Simulation summary

Crystal  Space group  System  Functional  Remark  Result
LaLuF6  P2/m  +0.8% uniaxial strain along [010]  DFT-PBE  -  cell volume per atom 16.0 Å3/atom
PbSi4C4Sn  No. 156  -  PET-OMat-S (machine-learned potential)  without LO-TO splitting  highest-frequency Γ mode without LO–TO splitting 836 cm^-1